DFT results

RbNaGa₂Si₂ (space group P4mm) (in the RbNaAl₂Si₂ lattice) was studied in HSE12s, where its calculated band gap equals 0.00 eV.
Within r2SCAN, KB2TaO6 (space group R-3) is found to have a mean electron mass of 1.06 m_e.